Simulation summary

formula; system; functional; remark; result
Ga-on-Hf substitutional defect near the amorphous HfO₂/amorphous InGaZn₄O₇ heterointerface; distance to interface 1 = 1.0 Å, in a-HfO₂, O coordination number 7; r²SCAN; "one site in one model; a metastable level in HSE06; the glass itself may hold the carrier; includes a wider rearrangement of the stack; involves a charge at which the stack's own anions bond to each other; not converged with the cell's size; the same calculation in HSE06 missed its lab check"; E_t − E_v (+1/0), a-InGaZn₄O₇ 1.22 eV
N on O's site near the interface of amorphous Al2O3 on amorphous InGaZn4O7; 1.0 Å into the amorphous InGaZn4O7 from interface 1, at a site bonded to 1 Al + 2 Ga + 1 Zn; r²SCAN; "one site in one model; a metastable level in HSE06; the glass itself may hold the carrier; the same calculation in HSE06 missed its lab check"; E_t − E_v (0/-1), a-InGaZn₄O₇ 0.55 eV